Calculated properties

* amorphous gallium zinc oxide with an atomic Ga:Zn ratio of 1:1, O atom (bonded to 2 Ga and 1 Zn; 3.25 Å from the defect) at interstitial H (charge -1; as a hydroxyl; nearest metals Zn at 2.3 Å, Ga at 2.3 Å, Ga at 2.5 Å, Ga at 3.2 Å and Zn at 3.3 Å): DFT (r2SCAN) (remark: not checked against measurements; a learned potential made the glass; it may ionize in a larger cell; metals trap two of the electrons, and in HSE06 such forms are almost never as stable as charge +1; includes a lasting rearrangement of the glass; without the cell's charged background, about 0.2 eV higher per unit of positive charge; with the core hole its sign may differ) initial-state O 1s binding-energy shift (relative to its element's mean in the defect-free film) -0.35 eV, initial-state O 1s binding-energy shift (relative to the same atom without the defect) -0.13 eV
* pristine Ru(0001), ordered monolayer of the thiol C11H25NS (R-SH → RS* + ½ H2, R = 11-aminoundecyl): BEEF-vdW on rev-vdW-DF2 geometries (remark: this kind of calculation missed its lab check) packing density with the lowest energy per molecule (out of 3.97, 4.54 and 5.29) 5.29 molecules/nm²
* pair of neutral Zr and Ba atoms in vacuum, lowest electronic state found, head-on collision, by centre-of-mass energy: scalar-relativistic MP2 (remark: not checked against measurements) distance of closest approach (at 1000 eV) 0.710 Å, distance of closest approach (at 3000 eV) 0.507 Å
* the gas-phase dissociative ionization e⁻ + IrCl(CO)3 → Ir(CO)3 + Cl⁺ + 2 e⁻: r2SCAN-D4//ωB97X-D3(BJ) (remark: not checked against measurements) thermochemical threshold energy at 0 K 16.94 eV
* hexagonal NTa (#187), freestanding 0.72 nm thick membrane with (0001) surface orientation, made, 5 atomic layers, both faces Ta-terminated, with 6.7 N atoms/nm² adsorbed in an ordered layer on the top face: DFT (r2SCAN) height of N above the film's highest atom 1.04 Å, shortest distance from adsorbed N to Ta 1.94 Å
* monoclinic GaInO4Zn (#10), complex formed by substitutional aluminum on the gallium site and a vacancy on the zinc sublattice, Ga and Zn ordered in rows, charge -1, spin 1/2, about C1 symmetry: PBEsol on HSE06 geometries (remark: this charge is never the stable one) net spin on all the Al atoms 0.00 electrons, net spin on all the Ga atoms -0.01 electrons, net spin on all the In atoms 0.00 electrons, net spin on all the O atoms 0.97 electrons, net spin on all the Zn atoms 0.04 electrons
* monoclinic Al7N8Sc (#8), substitutional phosphorus on the aluminum site, an ordered alloy, on the 2a site with 4 N neighbours at a mean 1.91 Å, in the growth that favours it most, with chemical potentials relative to the elements of -0.12 eV for P and -2.17 eV for Al: r2SCAN with HSE06 band edges (remark: the host itself is unstable; the chemical potentials are unsure; not checked against measurements) formation energy with Fermi level at valence band top (charge +2) -4.34 eV, formation energy with Fermi level at valence band top (charge +1) -0.07 eV, formation energy with Fermi level at valence band top (charge 0) 3.19 eV, formation energy with Fermi level at valence band top (charge -1) 7.53 eV, formation energy with Fermi level at valence band top (charge -2) 12.07 eV, formation energy with Fermi level in mid gap 1.01 eV
* 4H-SiC (P63mc), B on Si's site next to a vacancy of C, 4H polytype, charge -1, on the C site with 4 Si at 1.88 to 1.90 Å and the Si site with 4 C at 1.88 to 1.89 Å: DFT (r2SCAN) (remark: the vacancy's electrons may be shared out unevenly) Bader charge of C (mean over 2 atoms 3.2 Å from the defect's centre) -2.65 e, Bader charge of C (one atom 3.3 Å from the defect's centre) -2.71 e, Bader charge of C (one atom 3.4 Å from the defect's centre) -2.77 e, Bader charge of Si (mean over 3 atoms 3.7 Å from the defect's centre) 2.71 e, Bader charge of C (one atom 4.0 Å from the defect's centre) -2.76 e, Bader charge of Si (one atom 4.0 Å from the defect's centre) 2.72 e
* amorphous SiO2 with 4.1 OH per nm², (cyclopentadienyl)tris(dimethylamido)hafnium adsorbed, 1.45 nm² cell: r2SCAN+rVV10 (remark: not checked against measurements; one patch of a glass that a learned potential made; the slab has a lower form) molecular adsorption energy (negative if bound) -1.30 eV
* gaseous C2H, name: ethynyl radical: CCSD(T)//ωB97X-D3(BJ) adiabatic ionization energy 11.59 eV, adiabatic electron affinity 2.98 eV
* gas-phase protolysis CuCl + (CH3)2NNH2 → Cu(CH3N(CH3)NH) + HCl: PBE0-D3(BJ)//ωB97X-D3(BJ) (remark: the same calculation in ωB97M-V missed its lab check on transition metals' reaction enthalpies) reaction enthalpy at 298 K 106.9 kJ/mol
* initially bare Al(110), after adsorbing 4.4 F per nm², reaction HF(g) → F(surface) + 1/2 H2(g), 0.90 nm² cell: RPBE//r2SCAN+rVV10 (remark: r2SCAN+rVV10 missed its lab check; a rebuilt layer, which a real surface needn't reach) mean reaction energy (from zero up to this coverage) -1.57 eV
* diamond cubic Si (#227), complex formed by substitutional carbon and substitutional nitrogen, charge 0, spin 1/2, about C3v symmetry, nucleus: Si with 4 Si at 2.35 to 2.36 Å, 5.54 Å from the atom with the most spin, mean of 3 alike: PBEsol on HSE06 geometries (remark: sensitive to the k-mesh; rough, as it's sensitive to the k-mesh; the isotropic part lacks core polarization) isotropic ²⁹Si hyperfine coupling a -3.60 MHz, axial ²⁹Si hyperfine coupling b (A∥ = a + 2b) -1.17 MHz
* SiMe2(NMe2)2 adsorbed on Si0.5Ge0.5(100), with OH on each dimer's Si and H on its Ge, on alternate sides of the row, coverage 0.82 per nm², intact: r2SCAN+rVV10 (remark: one random arrangement of the alloy) shortest hydrogen bond (O-H···N, from the surface's H to the acceptor) 1.62 Å, largest change in Si-N bond length on adsorption 0.048 Å, largest change in C-N bond length on adsorption 0.019 Å
* gas-phase ion-pair formation e⁻ + LaCl2(NEtMe) → LaCl(NEtMe)⁺ + Cl⁻ + e⁻: ωB97M-V//ωB97X-D3(BJ) (remark: not checked against measurements) thermochemical threshold energy at 0 K 6.91 eV
* gas-phase dissociation Si(CH2SiMe3)Cl3 → Si(CH2SiMe3)Cl2 + Cl: B2GP-PLYP-D3(BJ)//ωB97X-D3(BJ) (remark: not checked against measurements) bond dissociation energy at 0 K 4.71 eV